| formula | system | method | length of the new H-O bond in the product [Å] | length of the new O-Zn bond in the product [Å] |
|---|---|---|---|---|
| pristine wurtzite ZnO(10-10) | reaction MeOH → OMe* + H* (dissociative adsorption), 1.34 nm² cell | r2SCAN+rVV10 | 0.97 | 1.86 |